- wz-AlN:Mg,Sn with 16.7% Mg and 16.7% Sn as percentages of all cation sites, stress-free, one quasi-random Al32Mg8Sn8N48 cell: HSE06 on r²SCAN+rVV10 geometries (remark: this method missed its lab check) calculated band gap (counting any defect levels) 2.7 eV
- Sr-doped tetragonal (P42/nmc) Hf0.5Zr0.5O2 with Sr on 3.12% of cation sites and compensating vacancies on 1.56% of O sites, clamped to the polar phase's (001) plane at 0% biaxial strain, in its own lowest orientation, one quasi-random Zr16Hf15SrO63 cell: DFT (PBEsol) (remark: not checked against measurements; the tetragonal cell is distorted, and is tetragonal only on average) calculated band gap (counting any defect levels) 4.0 eV
- wz-AlN:Zn,Ge with 12.5% Zn and 12.5% Ge as percentages of all cation sites, stress-free, one quasi-random Al36Zn6Ge6N48 cell: HSE06 on r²SCAN+rVV10 geometries (remark: this method missed its lab check) calculated band gap (counting any defect levels) 3.4 eV
- a bilayer of GaSe-type GaInS2 (S-Ga-In-S from the bottom) on SnS2 in AbC AccA stacking, sites lettered from the bottom, anions in capitals, strained to a common lattice: HSE06 on r²SCAN+rVV10 geometries (remark: not checked against measurements) calculated band gap 1.7 eV
- polar Pca2₁ ZrO2 with cation-site fractions of 6.25% La and 6.25% Nb, clamped to the polar phase's (001) plane at +2% biaxial strain, in its own lowest orientation, one quasi-random Zr28La2Nb2O64 cell: HSE06 on r²SCAN+rVV10 geometries (remark: not checked against measurements) calculated band gap (counting any defect levels) 4.7 eV
- polar orthorhombic Hf0.5Zr0.5O2 (S.G. 29, Pca21), 1.56% O site vacancies, uncompensated, (111) film at 0% biaxial strain, one quasi-random Hf16Zr16O63 cell, uniform polarization reversal through the tetragonal structure: HSE06 on r²SCAN+rVV10 geometries calculated band gap (at the transition state) 2.3 eV
- polar orthorhombic (Pca21) Hf0.5Zr0.5O2 with Cr on 12.5% of the cation sites and compensating vacancies on 3.12% of the O sites, stress-free, one quasi-random Hf14Zr14Cr4O62 cell, uniform polarization reversal with the polar and spacer layers swapping roles: HSE06 on r²SCAN+rVV10 geometries calculated band gap (at the transition state) 3.9 eV
- Ga-doped rocksalt ZnO with Ga on 12.5% of cation sites and charge-compensating cation vacancies on 6.25%, stress-free, one quasi-random Zn39Ga6O48 cell: HSE06 on r²SCAN+rVV10 geometries (remark: this method missed its lab check) calculated band gap (counting any defect levels) 2.9 eV
- ZrSSe/SnS2 heterobilayer (top/bottom) in AbC/AcB stacking, upper layer S-Zr-Se bottom to top, sites lettered from the bottom, anions in capitals, strained to a common lattice: HSE06 on r²SCAN+rVV10 geometries (remark: not checked against measurements) calculated band gap 1.2 eV
- BaTiO3 perovskite (2 Nd_Ba + 1 Ba vacancy per 8 f.u.), lowest arrangement found, stress-free, space group P4mm: DD-PBE0 on r²SCAN+rVV10 geometries (remark: not checked against measurements; 4f levels left out) calculated band gap 3.4 eV
- polar orthorhombic (Pca21) HfO2 with Be on 3.12% of the cation sites and compensating vacancies on 1.56% of the O sites, clamped to the polar phase's (111) plane at +2% biaxial strain, in its own lowest orientation, one quasi-random Hf31BeO63 cell: r²SCAN+rVV10 (remark: not checked against measurements) calculated band gap (counting any defect levels) 4.5 eV
- parallel bilayer of Bi2SeTe2 in AbCaB CaBcA stacking, sites lettered from the bottom, anions in capitals: DFT-LDA (remark: not checked against measurements) calculated band gap 0.4 eV
- polar Pca2₁ HfO2 with cation-site fractions of 3.12% Mg and 6.25% Nb, stress-free, one quasi-random Hf29Nb2MgO64 cell: hybrid DFT (HSE06) (remark: not checked against measurements) calculated band gap (counting any defect levels) 4.7 eV
- a bilayer of α-In2Se3-type Ga2Te3 (fourfold side down) on α-In2Se3-type Ga2Te3 (fourfold side up) in AcBbA CbBaC stacking, sites lettered from the bottom, anions in capitals: DFT-LDA (remark: not checked against measurements; rough, as the gap is nearly or fully closed; a layer's own planes slip at some shifts, so it may keep its form only by symmetry; a negative gap means that bands overlap) calculated band gap 0.0 eV
- polar orthorhombic (Pca21) HfO2 with Sr on 6.25% of the cation sites and Nb on 12.5% of the cation sites, stress-free, one quasi-random Hf26Nb4Sr2O64 cell, lowest unconstrained path found for polarization reversal in 32 formula units: HSE06 on r²SCAN+rVV10 geometries calculated band gap (at the transition state) 4.5 eV
- PtSSe/ZrS2 heterobilayer (top/bottom) in AbC/AcB stacking, upper layer Se-Pt-S bottom to top, sites lettered from the bottom, anions in capitals, strained to a common lattice: r²SCAN+rVV10 (remark: not checked against measurements) calculated band gap 0.6 eV
- antipolar orthorhombic (Pbca) ZrO2 doped with 6.25 cat.% La, charge-compensated by oxygen vacancies on 1.56% of the O sites, clamped to the polar phase's (001) plane at -3% biaxial strain, in its own lowest orientation, one quasi-random Zr30La2O63 cell: DFT (PBEsol) (remark: not checked against measurements) calculated band gap (counting any defect levels) 3.5 eV
- antipolar orthorhombic (Pbca) HfO2 with Ho on 6.25% of the cation sites and compensating vacancies on 1.56% of the O sites, stress-free, one quasi-random Hf30Ho2O63 cell: HSE06 on r²SCAN+rVV10 geometries (remark: not checked against measurements; 4f levels left out) calculated band gap (counting any defect levels) 5.5 eV
- HfO2 in the polar orthorhombic Pca2_1 structure with Se substituted on 3.12% of the anion sites, stress-free, Hf32O62Se2 cell, uniform polarization reversal with oxygen crossing the cation planes, through Pbcm: HSE06 on r²SCAN+rVV10 geometries calculated band gap (at the transition state) 3.4 eV
- (Er, H) co-doped rutile TiO2 (1 Ti-site Er and 1 interstitial H in 16 f.u.), lowest arrangement found, stress-free, space group P1: DD-PBE0 on r²SCAN+rVV10 geometries (remark: not checked against measurements; the rutile cell can't hold a distortion that may lower it; 4f levels left out) calculated band gap 3.2 eV
- polar Pca2₁ HfO2 with cation-site fractions of 3.12% Sr and 3.12% Mo, stress-free, one quasi-random Hf30SrMoO64 cell: hybrid DFT (HSE06) (remark: not checked against measurements) calculated band gap (counting any defect levels) 3.3 eV
- polar orthorhombic (Pca21) Hf0.25Zr0.75O2 with Sr on 6.25% of the cation sites and compensating vacancies on 3.12% of the O sites, stress-free, one quasi-random Zr23Hf7Sr2O62 cell, lowest unconstrained path found for polarization reversal in 32 formula units: HSE06 on r²SCAN+rVV10 geometries calculated band gap (at the transition state) 5.2 eV
- bilayer of GaSe-type GaInS2 (S-In-Ga-S from the bottom) on HfSe2 in AbC BccB stacking, sites lettered from the bottom, anions in capitals, strained to a common lattice: optB86b-vdW (remark: not checked against measurements) calculated band gap 0.5 eV
- polar Pca2₁ HfO2 with cation-site fractions of 12.5% Al and 6.25% W, stress-free, one quasi-random Hf26Al4W2O64 cell, uniform polarization reversal with the polar and spacer layers swapping roles: HSE06 on r²SCAN+rVV10 geometries calculated band gap (at the transition state) 4.0 eV
- Ga-doped rocksalt ZnO with Ga on 8.33% of cation sites and charge-compensating cation vacancies on 4.17%, stress-free, one quasi-random Zn42Ga4O48 cell: r²SCAN+rVV10 (remark: the same calculation in HSE06 missed its lab check) calculated band gap (counting any defect levels) 1.7 eV
- antipolar orthorhombic (Pbca) ZrO2 doped with 12.5 cat.% Al, charge-compensated by oxygen vacancies on 3.12% of the O sites, clamped to the polar phase's (111) plane at -2% biaxial strain, in its own lowest orientation, one quasi-random Zr28Al4O62 cell: HSE06 on r²SCAN+rVV10 geometries (remark: not checked against measurements) calculated band gap (counting any defect levels) 5.2 eV
- polar orthorhombic ZrO2 (S.G. 29, Pca21), 3.12% O site vacancies, uncompensated, (111) film at +2% biaxial strain, Zr32O62 cell, uniform polarization reversal with oxygen crossing the cation planes, through Pbcm: HSE06 on r²SCAN+rVV10 geometries calculated band gap (at the transition state) 2.5 eV
- layered hexagonal (held flat) AlN with Li on 4.17% of the cation sites and Ta on 4.17% of the cation sites, stress-free, one quasi-random Al44Li2Ta2N48 cell: HSE06 on r²SCAN+rVV10 geometries (remark: this method missed its lab check) calculated band gap (counting any defect levels) 3.0 eV
- single GaSe-type AlS layer on a single PtS2 layer in antiparallel orientation and AbC BaaB registry, sites lettered from the bottom, anions in capitals, strained to a common lattice: HSE06 on r²SCAN+rVV10 geometries (remark: not checked against measurements) calculated band gap 2.3 eV
- polar orthorhombic (Pca21) HfO2 with In on 6.25% of the cation sites and compensating vacancies on 1.56% of the O sites, (111) film at +2% biaxial strain, one quasi-random Hf30In2O63 cell, uniform polarization reversal through the tetragonal structure: HSE06 on r²SCAN+rVV10 geometries (remark: the tetragonal structure is distorted) calculated band gap (at the transition state) 5.1 eV
- Hf0.5Zr0.5O2 in the antipolar Pbca structure, dual-substituted on the cation sublattice with 6.25% Y and 3.12% W, stress-free, one quasi-random Zr15Hf14Y2WO64 cell: DFT (PBEsol) (remark: not checked against measurements) calculated band gap (counting any defect levels) 2.6 eV
- perovskite BaZrO3 with 1 Ba substituting for Zr and 1 O vacancy per 8 formula units, lowest arrangement found, stress-free, space group P1: HSE06 on r²SCAN+rVV10 geometries (remark: not checked against measurements) calculated band gap 4.5 eV